Computed values

TASK on r²SCAN geometries gives InGaZnO4 (R3m) with I on 1.56% of the O sites (7.7×10²⁰ cm⁻³) (crystal with Ga and Zn in separate layers, periodic array of neutral dopants, site beside 1 Ga and 3 Zn, at the undoped r2SCAN lattice, no spin-orbit coupling) (remark: the same calculation in HSE06 missed its lab check) a free-carrier optical mass for light polarised along c (rigid-band host, equal electron concentration) of 0.414 m₀ and a free-carrier optical mass for light polarized perpendicular to c (rigid-band host, equal electron concentration) of 0.396 m₀.

LAK on r²SCAN geometries gives Ti-substituted Zn2SnO4 (P4122) (3.12% Zn-site substitution, [Ti] = 7.7×10²⁰ cm⁻³) (r2SCAN cell dimensions of the dopant-free crystal, periodic neutral dopants on 6-coordinate sites with O ligands, spin-orbit effects excluded) (remark: the same calculation in HSE06 missed its lab check) a free-carrier optical mass for light polarised along c (rigid-band host, equal electron concentration) of 0.403 m₀ and a free-carrier optical mass for light polarized perpendicular to c (rigid-band host, equal electron concentration) of 0.398 m₀.